DFT results

single Ru adatom on the W(110) surface alloy with 25 at.% Au in the outermost layer; r2SCAN+rVV10 (remark: the added element's arrangement is assumed); nearest-neighbor W distance at the saddle point of the minimum-barrier hop: 2.30 Å; height above the topmost atom of the clean surface at the saddle point of the lowest-barrier hop: 1.15 Å; q_Bader at the saddle point of the easiest hop: -0.36 e; unsigned Hirshfeld spin moment of the adatom in the transition state for the easiest hop: 0.72 μ_B